First-principles data

amorphous multicomponent oxide with In, Ga and Zn cations in a mole ratio of 2:1:2, Zn atom (bonded to 4 O; 3.91 Å from the defect) at an O vacancy (charge 0; the missing O was bonded to 2 In and 2 Zn; nearest metals Zn at 1.8 Å, In at 1.9 Å, Zn at 2.2 Å, In at 2.5 Å and In at 2.9 Å) / DFT-r2SCAN (remark: such values missed their lab check; a learned potential made the glass; it may ionize in a larger cell) / ⁶⁷Zn quadrupole coupling C_Q (eQV_zz/h) -25.0 MHz / electric field gradient asymmetry parameter 0.70